First-principles data

* an O vacancy with added H and OH near the interface of amorphous SiO2 on amorphous InGaZnO4 (model 2), 1.7 Å into the amorphous SiO2 from interface 1: r²SCAN (remark: one site in one model; a lower structure may be missing; not checked against measurements) binding energy (positive if bound) relative to a free H atom and a free OH radical (charge 0 before and after) 8.22 eV, binding energy (positive if bound) relative to a free H atom and a free OH radical (Fermi level at the CBM of amorphous InGaZnO4) 8.22 eV
* regular Si-Si bond with added H and OH near the interface of SiO2 on Si(001) (model 2), 1.9 Å into the Si from interface 1: HISS (remark: one site in one model; a lower structure may be missing; not checked against measurements) binding energy (positive if bound) relative to a free H atom and a free OH radical (charge 0 before and after) 6.06 eV, binding energy (positive if bound) relative to a free H atom and a free OH radical (Fermi level at the VBM of Si) 6.06 eV, binding energy (positive if bound) relative to a free H atom and a free OH radical (Fermi level at mid-gap of Si) 6.06 eV, binding energy (positive if bound) relative to a free H atom and a free OH radical (Fermi level at the CBM of Si) 6.06 eV